Calculated properties

HSE06 ΔSCF on r²SCAN+rVV10 geometries gives a Se atom (in HSe; bonded to H, and to Zr of the surface; accepting 2 H bonds from O) of reacted H2Se (split into HSe (on Zr) and H (on O)) on hydroxylated (-111) surface of monoclinic ZrO2 with 4.5 bridging OH groups per nm² (coverage 0.75 per nm²) (remark: its lab check passed, but had no case like this; its calibration, in a metal, may not carry over; other products may be lower) a Se 3d5/2 binding energy (referenced to the vacuum level of the adsorbate-free surface, calibrated to one measured line) of 58.87 eV.